Within r²SCAN, Te-site Bi (Bi(Te)) in beta-silver telluride (1 of 8 replaced) is found to have a cell parameter a of 7.994 Å, a b-axis lattice constant of 4.500 Å, a unit cell dimension c of 9.086 Å, an average nearest-neighbor distance at the 8-coordinate dopant site of 2.986 Å and a relative change in mean atomic volume of -0.164 %.